First-principles data

ordered GaP0.8As0.2 [I-4, #82] by GFN1-xTB (tight binding) -> arithmetic mean of the Voigt and Reuss shear moduli 35.74 GPa, isotropic Young's modulus in the Voigt–Reuss–Hill (VRH) scheme 90.97 GPa, C11 107.5 GPa, C12 42.87 GPa, C13 49.83 GPa, C33 100.4 GPa
Fe2SbTe [P-6m2, #187] by PET-OMat-S (machine-learned potential) -> arithmetic mean of the Voigt and Reuss shear moduli 46.73 GPa, isotropic Young's modulus in the Voigt–Reuss–Hill (VRH) scheme 100.3 GPa, C11 105.6 GPa, C12 30.93 GPa, C13 -5.39 GPa, C33 105.3 GPa